First-principles data

[DFT-HSE06] α-aluminium oxide in R-3c, W_Al defect, overall spin moment 1 μB when the defect charge is +2, 2 μB when it is +1 (remark: a lower state was found; such values missed their lab check): relaxation energy (charge +2, from the geometry of charge +1) = 1.17 eV, Huang Rhys factor (charge +2, from the geometry of charge +1) = 14, effective phonon energy (charge +2, along the +2/+1 configuration coordinate) = 75 meV, relaxation energy (charge +1, from the geometry of charge +2) = 1.21 eV, Huang Rhys factor (charge +1, from the geometry of charge +2) = 15, effective phonon energy (charge +1, along the +2/+1 configuration coordinate) = 74 meV
[DFT-r2SCAN] diamond cubic silicon in Fd-3m, Ge_Si-Zn_Si, overall spin moment 2 μB when the defect charge is 0, 1 μB when it is -1 (remark: the spin is unsure; depends on the cell's size; such values missed their lab check): relaxation energy (charge 0, from the geometry of charge -1) = 0.05 eV, Huang Rhys factor (charge 0, from the geometry of charge -1) = 2.4, effective phonon energy (charge 0, along the 0/-1 configuration coordinate) = 21 meV, relaxation energy (charge -1, from the geometry of charge 0) = 0.04 eV, Huang Rhys factor (charge -1, from the geometry of charge 0) = 1.8, effective phonon energy (charge -1, along the 0/-1 configuration coordinate) = 21 meV
[DFT-HSE06] low quartz (silicon dioxide), Hf_Si-Na_i, overall spin moment 0 μB when the defect charge is +1, 1 μB when it is 0 (remark: one charge is never the lowest (negative U); such values missed their lab check): relaxation energy (charge +1, from the geometry of charge 0) = 1.61 eV, Huang Rhys factor (charge +1, from the geometry of charge 0) = 58, effective phonon energy (charge +1, along the +1/0 configuration coordinate) = 23 meV, effective phonon energy (charge 0, along the +1/0 configuration coordinate) = 26 meV, emission width at 0 K (hole capture at charge 0) = 0.62 eV
[DD-r²SCAN] alpha-quartz GeO2 in P3121, vacancy of Ge, net spin 0 μB at charge 0 and 1 μB at charge -1, in a metastable form at charge 0 (remark: a lower electronic state was found; it has rearranged away from the named sites; one charge is never the lowest (negative U); such values missed their lab check): relaxation energy (charge 0, from the geometry of charge -1) = 4.62 eV
[DD-r²SCAN] rock-salt magnesia, Tc_Mg defect, overall spin moment 2 μB when the defect charge is +3, 3 μB when it is +2 (remark: such values missed their lab check): relaxation energy (charge +3, from the geometry of charge +2) = 1.18 eV, Huang Rhys factor (charge +3, from the geometry of charge +2) = 14, effective phonon energy (charge +3, along the +3/+2 configuration coordinate) = 78 meV, relaxation energy (charge +2, from the geometry of charge +3) = 1.23 eV, Huang Rhys factor (charge +2, from the geometry of charge +3) = 15, effective phonon energy (charge +2, along the +3/+2 configuration coordinate) = 76 meV
[DFT-HSE06] ordered Hf0.5Zr0.5O2 in Pc, W_Hf-H_i, overall spin moment 0 μB when the defect charge is +3, 1 μB when it is +2 (remark: the pair isn't bound at some charges; such values missed their lab check): relaxation energy (charge +3, from the geometry of charge +2) = 0.99 eV, Huang Rhys factor (charge +3, from the geometry of charge +2) = 21, effective phonon energy (charge +3, along the +3/+2 configuration coordinate) = 39 meV, relaxation energy (charge +2, from the geometry of charge +3) = 0.99 eV, Huang Rhys factor (charge +2, from the geometry of charge +3) = 22, effective phonon energy (charge +2, along the +3/+2 configuration coordinate) = 38 meV
[DFT-r2SCAN] wurtzite gallium(III) nitride in P63mc, P_N-F_i, overall spin moment 1 μB when the defect charge is 0, 0 μB when it is -1 (remark: one charge is never the lowest (negative U); from an extrapolated curve; such values missed their lab check): relaxation energy (charge 0, from the geometry of charge -1) = 0.52 eV, Huang Rhys factor (charge 0, from the geometry of charge -1) = 14
[DD-r²SCAN] tetragonal strontium titanium oxide, Os_Ti defect, overall spin moment 1 μB when the defect charge is +3, 2 μB when it is +2 (remark: depends on the cell's size; may include a distortion of the host itself; such values missed their lab check): relaxation energy (charge +3, from the geometry of charge +2) = 0.82 eV, Huang Rhys factor (charge +3, from the geometry of charge +2) = 15, effective phonon energy (charge +3, along the +3/+2 configuration coordinate) = 45 meV, relaxation energy (charge +2, from the geometry of charge +3) = 0.85 eV, Huang Rhys factor (charge +2, from the geometry of charge +3) = 15, effective phonon energy (charge +2, along the +3/+2 configuration coordinate) = 46 meV
[DFT-HSE06] wurtzite aluminum nitride, Si_Al-V_N, N↑ − N↓ equivalent to 1 μB at q = -1 and 0 μB at q = -2, higher-lying local minimum at q = -2 (remark: one charge is never the lowest (negative U); such values missed their lab check): relaxation energy (charge -1, from the geometry of charge -2) = 0.73 eV, Huang Rhys factor (charge -1, from the geometry of charge -2) = 12, effective phonon energy (charge -1, along the -1/-2 configuration coordinate) = 53 meV, relaxation energy (charge -2, from the geometry of charge -1) = 0.69 eV, Huang Rhys factor (charge -2, from the geometry of charge -1) = 11, effective phonon energy (charge -2, along the -1/-2 configuration coordinate) = 53 meV